Calculated properties

Formula  Functional  E_final − E_initial for the jump [eV]  Migration barrier E_m [eV]
C migration along O-Si⁴⁺-O at the Si(001)/SiO2 interface under +4.5% strain (model A, around site 31, Si-O-Si angles 161° and 148°)  HSE06  -0.444  2.26
silicon atom jump along the Si(II)–O–Si(III) bridge (across 18, 144° Si–O–Si angle) at the +0.7%-strained model A interface between Si(001) and SiO2  PET-MAD (a learned potential)  0.236  0.66